First-principles data

crystal & space group & system & method & remark & ΔEf [eV/atom] & experimental value \\
\hline
CuScO3 & R-3c & - & r²SCAN & - & -2.07 & - \\
Pd5CuAg4 & P4/mmm & - & PBEsol & - & -0.05 & - \\
ordered Mg0.25Zn0.75Te & P-43m & - & PET-OMat-S (machine-learned potential) & - & -0.57 & - \\
MoLi2Na2O4 & C2/m & - & PBEsol & - & -1.77 & - \\
Sn2SiSSe5 & P3m1 & - & HSE06 & doubtful: it includes the strain energy of another functional's geometry & -0.33 & - \\
Cu5Zn4In & P4/mmm & - & r²SCAN & - & -0.06 & - \\
Cu3BeTe4 & P-43m & - & HSE06 & - & -0.15 & - \\
TiRh4In3 & I4/mmm & - & r²SCAN & - & -0.64 & - \\
Sn2Si11C & Imm2 & - & HSE06 & doubtful: it includes the strain energy of another functional's geometry & 0.26 & - \\
Sn3GeSi10 & R3m & - & r²SCAN & - & 0.12 & - \\
GaZnNb & P6_3/mmc & - & HSE06 & doubtful: it includes the strain energy of another functional's geometry & -0.14 & - \\
GaCo3Fe2 & P-3m1 & - & PBEsol & - & -0.17 & - \\
YLaSi2O7 & C2/c & C2 ordering, 33% unlike pairs & PBEsol & - & -3.29 & - \\
HfSi6C3Ge4 & Cm & - & r²SCAN & doubtful: it includes the strain energy of another functional's geometry & 0.10 & - \\
Zn3NiTi8 & P4/mmm & - & r2SCAN+rVV10 & - & -0.22 & - \\
Ti2PtSe2Te4 & P-6m2 & - & mBEEF & doubtful: it includes the strain energy of another functional's geometry & -0.41 & - \\
NiCo5MoTa & P4/mmm & - & r2SCAN+rVV10 & doubtful: it includes the strain energy of another functional's geometry & -0.01 & - \\
HgPb4S5 & R-3m & - & HSE06 & - & -0.43 & - \\
Ba2MgSeO6 & Fm-3m & - & PBEsol & - & -2.12 & - \\
VHfSi & P-62m & - & r²SCAN & - & -0.70 & - \\
VBr3 & C2/m & spins ferromagnetic & SOGGA11 & doubtful: it includes the strain energy of another functional's geometry & -0.74 & VBr3 (BiI3 type, R-3): formation enthalpy -447 kJ/mol, or -1.16 eV/atom \\
Ir2PtGe4 & R-3m & - & r²SCAN & - & -0.29 & - \\
Gd2BaTe3 & C2/m & - & HSE06 & - & -1.68 & - \\
ScC2 & C2/m & - & HSE06 & - & -0.36 & - \\
Mo2Co4PtGeSi4 & I4mm & - & PBEsol & - & -0.35 & - \\
GaHgAg6 & P4/mmm & - & LDA & - & -0.07 & - \\
ZrPbSc2O6 & R3 & - & BLYP & doubtful: it includes the strain energy of another functional's geometry & -3.23 & - \\
Cu3Ni4Co & Cmmm & - & PBEsol & - & 0.06 & - \\
LaCd5Sr4 & P4/mmm & - & HSE06 & - & -0.32 & - \\
SnCd6Ag & P4/mmm & - & r²SCAN & - & 0.04 & - \\
Sn6Pd5Au & P-3m1 & - & PBEsol & - & -0.50 & - \\
ZnW2C & R-3m & - & LDA & doubtful: it includes the strain energy of another functional's geometry & 0.17 & - \\